First-principles data

## intermediate in the aqueous cleavage of the Si-O bond of Si(OH)2-O in the ring Si(OH)2O(Si(OH)2O) (a cluster model of strained SiO2) by acid hydrolysis with H3O⁺, 3 further explicit waters, etchant at 1 mol/L, associative path; at this point: adduct
B3LYP-D4/C-PCM results
internuclear distance of the scissile Si–O bond to the leaving group: 1.726 Å

## Ta in place of one Cu atom 2.5 Å below the Cu(110) surface
rev-vdW-DF2 results
remark: this method missed its lab check on pure metals
formation energy of substitutional Ta on the Cu site (referenced to the elemental solids): 1.00 eV
energy of the impurity at this site relative to the same kind of site 3.7 Å deep (negative means more stable here): -0.19 eV

## amorphous Si3N4, surface groups: 4.3 NH2/nm² + 4.3 NH/nm², tetrakis(dimethylamido)hafnium adsorbed on a full inhibitor layer of trichloro(propyl)silane (bound by Si(nPr)Cl3 + H* → SiC3H7Cl2* + HCl; 2.6 per nm²), less one molecule per cell,, supercell area of 1.16 nm²
transition-state theory on HSE06-D3(BJ)//r2SCAN+rVV10 results
remark: not checked against measurements; a better pose may have been missed; one patch of a glass that a learned potential made; the slab has a lower form; with estimated vibrations
decadic logarithm of the molecular desorption rate constant in s⁻¹ at 150 °C: 12.2

## BeSe (beryllium selenide) [F-43m, cubic], 1/6[11-2](111) slip, twinning-type slip in the glide set, adjacent to an intrinsic stacking fault
r2SCAN results
remark: not checked against measurements
γ_usf above the defect-free crystal, relaxed only along the plane normal: 1001 mJ/m²
fractional slip displacement at the energy maximum, relaxed only along the plane normal: 0.5
theoretical shear strength from the maximum slope of the γ-surface slip path, with relaxation only perpendicular to the slip plane: 15.30 GPa
generalized stacking fault energy (GSFE) at the end of the slip path, referenced to the perfect crystal, relaxed only normal to the fault plane: 34.8 mJ/m²

## Al(111) with adsorbed NH2 and no other surface species or termination layer, molecular adsorption, coverage 0.91 nm⁻²
r2SCAN+rVV10 results
remark: this method missed its lab check
adsorption energy, defined as E(adsorbate/surface) − E(surface) − E(free adsorbate): -3.11 eV

## the aqueous cleavage of the Si-Cl bond of Si(OSiH3)2(OH)-Cl (a cluster model of SiO2 with leftover Cl) by OH⁻, 3 further explicit waters, etchant at 1 mol/L, direct path with no adduct
PBE0-D3(BJ)/SMD//B3LYP-D4 results
remark: this method missed its lab check
G(reactant complex) − G(separated reactants) at 25 °C: -30.6 kJ/mol
relative Gibbs energy of the TS at 25 °C (Si-O formation, Si-Cl cleavage and 3 H transfers, separated reactants = 0): 23.0 kJ/mol
G_rel of the product complex (25 °C, reference: infinitely separated reactants): -112.7 kJ/mol

## *SiFI → *SiF + *I on t-MoSi2(112) (tetragonal phase, Si-terminated)
harmonic transition-state theory on optB88-vdW//rev-vdW-DF2 results
remark: the same calculation in rev-vdW-DF2 missed its lab check on barriers
log10 of the forward rate constant in s⁻¹ at 200 °C: 11.5
log10 of the forward rate constant in s⁻¹ at 300 °C: 11.7
log10 of the forward rate constant in s⁻¹ at 400 °C: 11.8

## amorphous In-Ga-Zn-O (In:Ga:Zn = 3:2:1), In atom (with a share of the trapped electrons; neighbours O at 2.20, 2.21, 2.30, 2.31 and 2.33 Å; nearest metal In at 2.85 Å; 4.74 Å from the defect) at interstitial H (charge -1; as a hydroxyl; nearest metals Zn at 2.6 Å, Ga at 2.6 Å, In at 2.8 Å, Ga at 2.9 Å and Zn at 3.3 Å)
LAK on r2SCAN geometries results
remark: such values missed their lab check, which had only other elements; a learned potential made the glass; metals trap two of the electrons, and in HSE06 such forms are almost never as stable as charge +1; includes a lasting rearrangement of the glass
¹¹⁵In quadrupole coupling C_Q (eQV_zz/h): 214 MHz
η_Q: 0.64

## amorphous In-Zn oxide (In:Zn = 5:1), 14 O atoms (those within 4 Å of the defect) at an O vacancy (charge 0; the missing O was bonded to 3 In and 1 Zn; nearest metals In at 1.8 Å, Zn at 2.4 Å, In at 2.6 Å, In at 2.7 Å and In at 3.0 Å)
r2SCAN results
remark: not checked against measurements; a learned potential made the glass; it may ionize in a larger cell
average initial-state O 1s core-level binding energy shift relative to the same atoms in the defect-free structure: 0.13 eV

## OH-terminated α-cristobalite SiO2(101), 4.9 single SiOH/nm², reaction O-Hf(NEt2)3* → O-Hf(NHEt)(NEt2)2* + CH2=CH2 (alkene elimination; following O-H* + Hf(NEt2)4 → O-Hf(NEt2)3* + HNEt2; the grafted Hf is bonded to one O and one OH of the surface), surface supercell of 1.63 nm²
r2SCAN+rVV10 results
d_O-H (new bond, final state): 0.96 Å
d_N-H (new bond, final state): 1.02 Å

## the aqueous half-reaction [WO(OH)4(H2O)]⁻ + H⁺ + e⁻ ⇌ [W(OH)5(H2O)]⁻
PBE0-D3(BJ)/SMD//B3LYP-D4 with 12 explicit outer waters results
remark: the method's mean absolute error on like measurements is 0.19 V
standard-state reduction potential referenced to SHE: -0.97 V

## Rh(111) with subsurface interstitial F, weakest-bound F at 10.6 atoms/nm² (6/cell), most stable site at 2.15–4.3 Å depth, others still adsorbed
rev-vdW-DF2 results
remark: metastable, as a structure with a displaced host atom lies lower
height of F relative to the top atomic plane of the clean surface: -2.77 Å
shortest F–Rh distance: 1.94 Å
distance from F to its nearest F neighbor in the adlayer: 5.07 Å
Bader charge of the fluorine atom: -0.63 e

## pristine RuAl (110) facet, C atom (in C8H12Pt; bonded to H and 2 C, and to Ru of the surface; C-C 1.46 to 1.47 Å, C-surface Ru 2.16 Å) of reacted Pt(MeCp)Me3 (split into C8H12Pt (on Al and Ru), CH3 (on Al and Ru) and H (on Ru)), surface coverage 1.00 nm⁻²
r2SCAN ΔSCF on r2SCAN+rVV10 geometries results
remark: its lab check passed, but had no case like this; other products may be lower
C 1s core-level binding energy relative to E_F (calibrated against one experimental peak): 284.42 eV

## otherwise H-terminated Si(110), reaction I* + H* → HI(g) (recombinative desorption) at two top atoms that surface each other across a trough (Si-I and Ge-H), surface supercell of 1.25 nm²
rev-vdW-DF2//r2SCAN+rVV10 results
remark: not checked against measurements
overall reaction energy, products separated: 2.79 eV

## gas-phase dissociative ionization e⁻ + IrCp(OH2) → Ir(OH2)⁺ + Cp + 2 e⁻
PBE0-D3(BJ)//ωB97X-D3(BJ) results
remark: not checked against measurements; includes a large, rough spin-orbit shift; a ground state's spin is unsure
thermochemical onset at 0 K: 10.76 eV

## amorphous In-Ga-Zn-O (In:Ga:Zn = 1:2:1), Ga atom (bonded to 4 O at 1.80 to 1.88 Å), defect-free, melt-quenched sample 4
HSE06 on r2SCAN geometries results
remark: such values missed their lab check; a learned potential made the glass
⁷¹Ga quadrupole coupling C_Q (eQV_zz/h): -23.0 MHz

## w-Zn0.917Mg0.083O with a 180° domain wall on (21-30), IDB* with kinks 2.5 u.c. apart, migration step = shift of the existing kinks, one random sample, N = 216 sites
r2SCAN+rVV10 results
remark: not checked against measurements
γ_DW: 204 mJ/m²

## CH3C(CH2)(CH3)NH2(ads) on Ir(111)
rev-vdW-DF2 results
smallest bond length between C of the adsorbate and Ir of the surface: 2.13 Å
smallest bond length between N of the adsorbate and Ir of the surface: 2.14 Å
r_max(C–C), adsorbate-internal bonds: 1.54 Å
d(C–N) in the adsorbate: 1.51 Å

## the reactant complex of the gas-phase reaction MoH2Cp2 + Si(OH)2(OSiH3)2 → MoH(OSi(OH)(OSiH3)2)Cp2 + H2, singlet; second reactant: a molecular model of a geminal silanol; surface modeled: silica
PBE0-D3(BJ)//ωB97X-D3(BJ) results
remark: not checked against measurements
enthalpy change from the free reactants at 298 K: -49.7 kJ/mol

## Al3Y [P63/mmc, hexagonal], vacancy on the yttrium sublattice
RPBE + dilute-defect thermodynamics with r2SCAN vibrations results
remark: the same calculation in r2SCAN missed its lab check on diffusion in compounds
log10 c_eq (per lattice site) at 400 °C, stoichiometric composition: -12.2
base-10 logarithm of the equilibrium number of defects per lattice site at 400 °C in off-stoichiometric material with 0.2 at.% excess aluminum: -6.5
base-10 logarithm of the equilibrium number of defects per lattice site at 400 °C in off-stoichiometric material with 0.2 at.% excess yttrium: -22.7

## amorphous InGaZnO4 of low density (5.53 g/cm³), O atom (neighbours Zn at 1.89 Å (which has 4 O), In at 2.18 Å (5 O), In at 2.20 Å (5 O), In at 2.24 Å (6 O); 2.63 Å from the defect) at interstitial H (charge -1; as H on metal; nearest metals In at 1.8 Å, In at 2.3 Å, Ga at 3.2 Å, Zn at 3.5 Å and Ga at 3.5 Å)
r2SCAN results
remark: such values missed their lab check; a learned potential made the glass; usually not the lowest form at this charge
oxygen-17 quadrupolar coupling C_Q: 1.02 MHz
η_Q: 0.59

## subsurface O_i beneath Ni/Si-terminated NiSi(111), axes b < a < c, 1.3 O atoms/nm², most stable site 2.15 to 4.3 Å deep
rev-vdW-DF2 results
lowest of the three O normal-mode frequencies in a rigid host: 297 1/cm
second lowest of the three O normal-mode frequencies in a rigid host: 356 1/cm
wavenumber ν̃ of the highest of three localised oxygen vibrations in a static lattice: 539 1/cm

## wurtzite ZnO [P63mc], N on O's site next to a vacancy of O, charge 0, spin 1/2, about Cs symmetry
HSE06 results
remark: this charge is never the stable one
spin population summed over all N atoms: 0.07 electrons
spin population summed over all O atoms: 0.29 electrons
spin population summed over all Zn atoms: 0.64 electrons

## bare molybdenum(110), reaction AlMe2(OiPr) → AlMe2* + OiPr* (AlMe2(OiPr) = isopropoxodimethylaluminium), supercell area of 1.12 nm²
rev-vdW-DF2//r2SCAN+rVV10 results
remark: r2SCAN+rVV10 missed its lab check on barriers; a lower path may exist; other bonds change too
E_TS − E_IS, with the adsorbed state as initial state (IS): 0.54 eV
ΔE‡ relative to the separated reactants: -1.97 eV
highest barrier measured from an on-path minimum: 0.61 eV

## gas-phase reaction [Sc(OEt)3]2 → 2 Sc(OEt)3
r2SCAN-D4//PBE0-D3(BJ) results
remark: not checked against measurements
heat of dissociation at 298 K: 261.3 kJ/mol

## polar orthorhombic Hf0.5Zr0.5O2 (space group 29) with cation-site Gd at 6.25% and compensating O vacancies on 1.56% of the O sublattice, epitaxially strained to the (111) plane of the polar phase at 0% biaxial strain, in its own lowest-energy orientation, single Hf15Zr15Gd2O63 SQS
r2SCAN+rVV10 results
average Bader charge of Gd: 2.20 e
average Bader charge of Hf: 2.73 e
average Bader charge of Zr: 2.69 e
average Bader charge of O: -1.36 e

## hafnon (hafnium silicate), germanium at the hafnium position, defect charge of -2
r2SCAN results
remark: such values missed their lab check
initial-state O 1s core-level shift (CLS) in binding energy vs. pristine bulk, mean over 4 atoms 2.2 Å from the defect centre: -1.20 eV
initial-state O 1s core-level shift (CLS) in binding energy vs. pristine bulk, mean over 4 atoms 2.5 Å from the defect centre: -1.14 eV

## native oxide of Co metal (wurtzite CoO(0001) model, 5.7 bridging OH groups per nm²), reaction aniline → NHPh* + H* (by N-H scission), supercell area of 1.40 nm²
r2SCAN+rVV10 results
q_Bader of the reacting Co atom at the transition state: 1.24 e
q_Bader of the reacting O atom at the transition state: -1.21 e
q_Bader of the reacting N atom at the transition state: -1.22 e
q_Bader of the reacting H atom at the transition state: 0.65 e

## anti-aligned bilayer PtS2 under interlayer sliding (initial stacking AbC AcB, final stacking AbC BaC), biaxially strained by -2%, stacking written from the bottom layer up, anion sites capitalized
r2SCAN+rVV10 results
remark: not checked against measurements
maximum interfacial shear stress between the sliding layers: 475 MPa
2D elastic stiffness c11 (single layer): 100.9 N/m
2D elastic stiffness c12 (single layer): 31.7 N/m

## the gas-phase reaction Ru(allyl)2(cod) + H2 → Ru(allyl)H(cod) + propene, cod: 1,5-cyclooctadiene
PBE0-D3(BJ) results
modulus of the imaginary harmonic frequency of the transition structure: 662 1/cm
d(H-H) of the breaking bond in the transition state: 1.908 Å
r‡(Ru···C), breaking: 2.222 Å
TS C-H bond distance (bond being made): 1.631 Å
TS Ru-H bond distance (bond being made): 1.589 Å

## wurtzite Ga0.75Sc0.25N with Lu on 2.08% of the cation sites, stress-free, one quasi-random Ga35Sc12LuN48 cell, uniform polarization reversal through the layered hexagonal structure
LDA results
remark: the same calculation in r2SCAN+rVV10 missed its lab check; real films switch at far lower fields
E_c,int from the path's maximum slope, forward direction: 23.2 MV/cm
intrinsic coercive field for backward switching, from the steepest slope of the energy path: 23.0 MV/cm

## gaseous Ta(SiH3)F3, name: trifluoro(silyl)tantalum
ωB97M-V//ωB97X-D3(BJ) results
remark: not checked against measurements
AEA: 1.50 eV